First-principles data

Ti7C2N5 (C2/m), at 4 GPa by TPSS → near-Fermi-level density of states (DOS, window half-width ≈ 0.4 eV) 0.369 states/eV per atom
TlGaF6 (R-3) by PBEsol → GH 23.11 GPa, Young's modulus E in the Hill approximation 55.04 GPa, C11 52.68 GPa, C12 0.93 GPa, C13 27.78 GPa
trigonal Co3Ni2Cu (P3m1) by r2SCAN → near-Fermi-level density of states (DOS, window half-width ≈ 0.2 eV) 0.820 states/eV per atom, degree of spin polarisation around EF -66.72 %, largest atomic spin magnetic moment 1.909 μB
cubic TiPdNiGa (F-43m) by PBEsol → C44 73.40 GPa, Poisson's ratio (Voigt–Reuss–Hill average) 0.420
Cu2HgGeSe2Te2 (Amm2), +1.2% uniaxial strain along [100] by r2SCAN → energy difference ΔE with respect to the unstrained lattice 0.617 meV atom⁻¹, uniaxial stress (+ tensile, − compressive) 0.707 GPa
orthorhombic Ta11Cr (Cmmm), -0.8% (100) biaxial strain by r2SCAN → a 4.679 Å, b lattice parameter 13.77 Å, c 6.506 Å, calculated density 16.19 g/cm3, mean NN distance 2.772 Å, d_min(Cr–first shell) 2.719 Å
orthorhombic AuTaNbSb3 (I212121) by PBEsol → calculated E_gap 0.00 eV
tetragonal ZrHf4Co (P4/mmm), +2.4% strain applied along the [001] axis by HSE12 → near-Fermi-level density of states (DOS, window half-width ≈ 0.2 eV) 0.656 states/eV per atom
tetragonal VCoGe (P42/mmc) by LDA (remark: doubtful: it includes the strain energy of another functional's geometry) → total energy with respect to the F-43m-ordered phase 294.5 meV atom⁻¹
trigonal Co6PdGe4 (P3m1) by PBEsol → bulk elastic modulus 176 GPa
Sn2SeTe, sheet by GW (G0W0 from r2SCAN) → calculated smallest valence-to-conduction band gap at the same k-point 0.963 eV
monoclinic Mg2Pt2Si3 (C2/m) by PET-OMat-S (machine-learned potential) → volume 16.2 Å^3/atom
tetragonal ZrAgPb (I4/mmm) by MACE-MPA-0 (machine-learned potential) → volume 22.6 Å^3/atom
InAlO3 (R3c), -3% biaxial strain in the (10-10) plane by MACE-MPA-0+D3(BJ) (machine-learned potential) → volume 9.9 Å^3/atom
Ga7AlSe5S3 (P3m1), +6.75% shear strain between [1-100] and [11-20] by r2SCAN+D3(BJ) → hole conductivity effective mass (directional harmonic mean) 0.423 m_0, energy difference ΔE with respect to the unstrained lattice 13.46 meV atom⁻¹, shearing stress 2.746 GPa
Rb5AuO2Se (P4/mmm) by r2SCAN → volume 32.5 Å^3/atom